Calculated properties

[HSE] hexagonal Rb3Sb (P63/mmc): computed bandgap energy = 0.65 eV; vs experiment: Rb3Sb (cubic): band gap 1.0 eV (p-type photocathode)
[HSE] Cd2CsSb3Zn2 (P63/mmc): computed bandgap energy = 0.52 eV
[r²SCAN] Fe2HfP2 (Pnma): computed bandgap energy = 0.29 eV
[r²SCAN] Nb3Ni4Sb4 (Pmm2), spin polarization neglected: computed bandgap energy = 0.00 eV